{"formula": "clean (001) surface of tetragonal, β-Mo2N-structured W2N", "case": "ordered monolayer of the amine C4H11N (R-NH2 → RNH2*, R = butyl)", "xc": "rev-vdW-DF2", "remark": "this kind of calculation missed its lab check", "packing density with the lowest energy per molecule (out of 3.64 and 5.46) [molecules/nm²]": 3.64}
{"formula": "clean NiAl(110) surface", "case": "ordered monolayer of the amine C8H19N (R-NH2 → RNH2*, R = octyl)", "xc": "rev-vdW-DF2", "remark": "this kind of calculation missed its lab check", "packing density with the lowest energy per molecule (out of 3.46 and 4.33) [molecules/nm²]": 3.46}
{"formula": "clean TiN(100) surface", "case": "ordered monolayer of the phosphonic acid C11H23O3P (R-PO(OH)2 → RPO3H* + ½ H2, R = undec-10-enyl)", "xc": "r²SCAN+rVV10 on rev-vdW-DF2 geometries", "remark": "this kind of calculation missed its lab check", "packing density with the lowest energy per molecule (out of 3.2, 3.74 and 4.48) [molecules/nm²]": 3.74}
{"formula": "bare tetragonal SrTiO3(001), TiO2-ended", "case": "ordered monolayer of the phosphonic acid C12H27O3P (R-PO(OH)2 → RPO3H* + H*, R = dodecyl, H* on a surface anion)", "xc": "rev-vdW-DF2", "remark": "this kind of calculation missed its lab check; at one density or more, a proton has passed between the heads, so the equation gives their average form", "packing density with the lowest energy per molecule (out of 2.2, 3.3 and 4.95) [molecules/nm²]": 3.30}
{"formula": "clean Ir(111) single-crystal surface", "case": "ordered monolayer of the amine C18H39N (R-NH2 → RNH2*, R = octadecyl)", "xc": "optB88-vdW on rev-vdW-DF2 geometries", "remark": "this kind of calculation missed its lab check", "packing density with the lowest energy per molecule (out of 3.93, 4.49 and 5.24) [molecules/nm²]": 3.93}
{"formula": "clean RuO2(110) surface", "case": "ordered monolayer of the alcohol C8H18O (R-OH → RO* + H*, R = octyl, H* on a surface anion)", "xc": "rev-vdW-DF2", "remark": "this kind of calculation missed its lab check; r2SCAN+rVV10's magnetism here may be an artefact; at one density or more, protons moved, so the layer isn't quite the equation's product; at one density or more, without spin, though the layer may be magnetic", "packing density with the lowest energy per molecule (out of 2.55, 3.4 and 5.1) [molecules/nm²]": 2.55}
{"formula": "clean Au(111) single-crystal surface", "case": "ordered monolayer of the thiol C11H22S (R-SH → RS* + ½ H2, R = undec-10-enyl)", "xc": "r²SCAN+rVV10 on rev-vdW-DF2 geometries", "remark": "this kind of calculation missed its lab check; without the metal adatoms that real thiolates bind; without the herringbone reconstruction", "packing density with the lowest energy per molecule (out of 3.92, 4.58 and 5.49) [molecules/nm²]": 3.92}
{"formula": "clean Pd(111) single-crystal surface", "case": "ordered monolayer of the thiol C6H6S (R-SH → RS* + ½ H2, R = phenyl)", "xc": "BEEF-vdW on rev-vdW-DF2 geometries", "remark": "this kind of calculation missed its lab check; r2SCAN+rVV10's magnetism here may be an artefact", "packing density with the lowest energy per molecule (out of 3.81, 4.36 and 5.09) [molecules/nm²]": 3.81}
{"formula": "bare Ru(0001)", "case": "ordered monolayer of the sulfonic acid C6H6O3S (R-SO3H → RSO3* + ½ H2, R = phenyl)", "xc": "BEEF-vdW on rev-vdW-DF2 geometries", "remark": "this kind of calculation missed its lab check", "packing density with the lowest energy per molecule (out of 3.17, 3.97 and 4.54) [molecules/nm²]": 3.97}
{"formula": "clean AlN(10-10) surface", "case": "ordered monolayer of the amine C18H39N (R-NH2 → RNH2*, R = octadecyl)", "xc": "optB88-vdW on rev-vdW-DF2 geometries", "remark": "this kind of calculation missed its lab check; at one density or more, protons moved, so the layer isn't quite the equation's product", "packing density with the lowest energy per molecule (out of 2.59, 3.24 and 4.32) [molecules/nm²]": 2.59}
{"formula": "clean rutile SnO2 (110) surface", "case": "ordered monolayer of the carboxylic acid C3H6O2 (R-COOH → RCOO* + H*, R = ethyl, H* on a surface anion)", "xc": "rev-vdW-DF2", "remark": "this kind of calculation missed its lab check; sensitive to the slab's thickness; at one density or more, not every molecule is bonded to the surface; at one density or more, protons moved, so the layer isn't quite the equation's product", "packing density with the lowest energy per molecule (out of 2.33, 3.11 and 4.66) [molecules/nm²]": 2.33}
{"formula": "hydroxylated α-Al2O3(0001) (15.3 bridging OH/nm²)", "case": "ordered monolayer of the aminosilane C15H33NSi (O-H* + R-SiMe2(NMe2) → O-SiMe2R* + HNMe2, R = undec-10-enyl)", "xc": "rev-vdW-DF2", "remark": "this kind of calculation missed its lab check", "packing density with the lowest energy per molecule (out of 2.04, 2.56 and 3.41) [molecules/nm²]": 2.04}
{"formula": "bare wurtzite ZnO(10-10)", "case": "ordered monolayer of the phosphonic acid C6H7O3P (R-PO(OH)2 → RPO3H* + H*, R = phenyl, H* on a surface anion)", "xc": "optB88-vdW on rev-vdW-DF2 geometries", "remark": "this kind of calculation missed its lab check; at one density or more, protons moved, so the layer isn't quite the equation's product", "packing density with the lowest energy per molecule (out of 2.39, 2.98 and 3.98) [molecules/nm²]": 2.39}
{"formula": "clean Rh(111) single-crystal surface", "case": "ordered monolayer of the alkyne C10H18 (R-C≡CH → RCC* + ½ H2, R = octyl)", "xc": "rev-vdW-DF2", "remark": "this kind of calculation missed its lab check", "packing density with the lowest energy per molecule (out of 4.02, 4.6 and 5.36) [molecules/nm²]": 4.02}